First-principles data

Crystal	System	Theory	Remark	Change in energy once the other metal atoms can change sites [eV]
α-AlF<sub>3</sub>(01-12) at its fivefold-coordinated site	vacancy left by removing a top Al atom (originally bonded to 5 F) and 3 F, lateral cell area of 1.92 nm²	r²SCAN+rVV10	not checked against measurements	-0.37